DFT results

r2SCAN+U gives MoV2O6 [P21/c] a D_calc of 5.20 g/cc and an energy above the lowest-energy combination of other phases of 6 meV/atom. HSE06 predicts that TcZnSr3O6 [R-3c] has a calculated direct gap E_g^dir of 3.34 eV. r2SCAN+rVV10 gives Sn3Co3As4 [P21/c] a D_calc of 7.74 g/cc, an energy above the lowest-energy combination of other phases of 59 meV/atom, an atomization energy per atom of 3.89 eV atom⁻¹ and a total DOS at the Fermi energy of 0.27 per eV per atom. r2SCAN predicts that Al2Fe3B2 [Cmmm] (remark: not an altermagnet) has a maximum spin polarization of the current over all directions of 0.00 %, a largest altermagnetic band splitting of 0.00 eV and an avg. altermagnetic splitting ΔE_avg of 0.000 eV. r2SCAN predicts that Zr3Ti2Mn3 [R3m] has a magnetic moment of 0.0 μB/atom. AFQMC on the volume (against r2SCAN) predicts that YAlO3 [Pnma] has a ΔV/V (AFQMC − DFT) of 0.2 %. r2SCAN gives the (100) surface plane of NbKF6 [Fm-3m] a specific surface energy of 0.1 J/m². a fit to the RPA's screening (on r2SCAN's bands) gives Ba2Cs2Te3 [I4/mmm] a range-separation parameter μ of 1.02 Å⁻¹. r2SCAN+rVV10 predicts that NiRh4Bi5 [P63/mmc] has a D_calc of 12.34 g/cc, an energy above the lowest-energy combination of other phases of 32 meV/atom, an atomization energy per atom of 4.25 eV atom⁻¹ and a total DOS at the Fermi energy of 0.60 per eV per atom. r2SCAN+rVV10 gives GeIrF8 [Pca21] a D_calc of 5.77 g/cc, an energy above the lowest-energy combination of other phases of 0 meV/atom and an atomization energy per atom of 3.96 eV atom⁻¹. r2SCAN gives GaIn2Hf3 [P4/mmm] a D_calc of 11.42 g/cc, an energy above the lowest-energy combination of other phases of 49 meV/atom, an atomization energy per atom of 4.78 eV atom⁻¹ and a total DOS at the Fermi energy of 0.54 per eV per atom. r2SCAN predicts that Sc2Sr2Te5 [Pnma] has an enthalpy of formation of -1.6 eV atom⁻¹.